| Compound | Case | Method | Remark | Result |
|---|---|---|---|---|
| gaseous BH2(OiPr) | name: isopropoxyborane | G0W0@ωB97X-D3(BJ)//ωB97X-D3(BJ) | not checked against measurements | binding energy of occupied level 12 (counted from the highest, with levels of like energy grouped) 20.2 eV; binding energy of occupied level 13 (counted from the highest, with levels of like energy grouped) 22.8 eV; binding energy of occupied level 14 (counted from the highest, with levels of like energy grouped) 25.2 eV; binding energy of occupied level 15 (counted from the highest, with levels of like energy grouped) 31.9 eV |
| bare monoclinic HfO2(-111) | F atom (bonded to C, and to Hf of the surface) of intact adsorbed CHF3, coverage 0.76 per nm² | PBEsol ΔSCF on r2SCAN+rVV10 geometries | not checked against measurements | core-level F 1s binding-energy shift (relative to F bonded to C in gaseous CHF3) -0.82 eV |